{"formula": "HgCuRb2Br6", "sg": "#2", "xc": "r2SCAN+rVV10", "computed Eg (direct) [eV]": 1.05}